Calculated properties

[HSE06] ordered Rb0.5K0.5Mg3CdP3 in #42: volume per atom = 24.4 Å³/atom